derived from AMSET without the carriers' screening of phonons (r2SCAN's bands fitted to HSE06's, with spin-orbit coupling), and from the phonons' Boltzmann equation (r2SCAN) run on K2Mg3SiP4 [Ibam], temperature: 300 finished: figure of merit zT at 900 K and optimal hole doping, with κl scaled from its 300 K value = 0.437
derived from AMSET without the carriers' screening of phonons (r2SCAN's bands fitted to HSE06's, with spin-orbit coupling), and from the phonons' Boltzmann equation (r2SCAN+rVV10) run on orthorhombic SrZrSe3 [Pnma, #62] finished: figure of merit zT at 900 K and optimal hole doping, with κl scaled from its 300 K value = 0.364
derived from AMSET without the carriers' screening of phonons (r2SCAN's bands fitted to HSE06's, with spin-orbit coupling), and from the phonons' Boltzmann equation (r2SCAN) run on tetragonal Zn2OSe [I-42d, #122] finished: figure of merit zT at 900 K and optimal hole doping, with κl scaled from its 300 K value = 0.191
derived from AMSET without the carriers' screening of phonons (r2SCAN's bands fitted to HSE06's, with spin-orbit coupling), and from the phonons' Boltzmann equation (r2SCAN+rVV10) run on ZrGe2O6 [P42/mnm], temperature: 900, bands: hse06, carriers: holes, doping: 19 finished: figure of merit zT at 900 K and optimal hole doping, with κl scaled from its 300 K value = 0.050
derived from AMSET without the carriers' screening of phonons (r2SCAN's bands fitted to HSE06's, with spin-orbit coupling), and from the phonons' Boltzmann equation (r2SCAN) run on tetragonal ordered ZnTe0.2Se0.8 [I-4m2, #119] finished: figure of merit zT at 900 K and optimal hole doping, with κl scaled from its 300 K value = 0.332
derived from AMSET without the carriers' screening of phonons (r2SCAN's bands fitted to HSE06's, with spin-orbit coupling), and from the phonons' Boltzmann equation (r2SCAN) run on hexagonal Mg8ZnN6 [P63/mcm, #193] finished: figure of merit zT at 900 K and optimal hole doping, with κl scaled from its 300 K value = 0.206
derived from AMSET without the carriers' screening of phonons (r2SCAN's bands fitted to HSE06's, with spin-orbit coupling), and from the phonons' Boltzmann equation (r2SCAN) run on triclinic AgZn3InS5 [P1, #1] finished: figure of merit zT at 900 K and optimal hole doping, with κl scaled from its 300 K value = 0.385
derived from AMSET without the carriers' screening of phonons (r2SCAN's bands fitted to HSE06's, with spin-orbit coupling), and from the phonons' Boltzmann equation (r2SCAN+rVV10) run on orthorhombic TaI2Br2 [Immm, #71] finished: figure of merit zT at 900 K and optimal hole doping, with κl scaled from its 300 K value = 0.344
derived from AMSET without the carriers' screening of phonons (r2SCAN's bands fitted to HSE06's, with spin-orbit coupling), and from the phonons' Boltzmann equation (r2SCAN+rVV10) run on MgCd2ZnTe4 [I-4] finished: figure of merit zT at 900 K and optimal hole doping, with κl scaled from its 300 K value = 0.69
derived from AMSET without the carriers' screening of phonons (r2SCAN's bands fitted to HSE06's, with spin-orbit coupling), and from the phonons' Boltzmann equation (r2SCAN+rVV10) run on BaSn3S4 [P21/c], temperature: 900, bands: hse06, carriers: holes, doping: 19 finished: figure of merit zT at 900 K and optimal hole doping, with κl scaled from its 300 K value = 0.761
derived from AMSET without the carriers' screening of phonons (r2SCAN's bands fitted to HSE06's, with spin-orbit coupling), and from the phonons' Boltzmann equation (r2SCAN+rVV10) run on tetragonal CuCd2AlTe4 [I-42m, #121] finished: figure of merit zT at 900 K and optimal hole doping, with κl scaled from its 300 K value = 0.877